DFT results

According to r2SCAN, tetragonal NaRh2H2 (I4/mmm, #139) (remark: the magnetic order is undecided) has a magnetic moment of 0.0 μ_B/atom.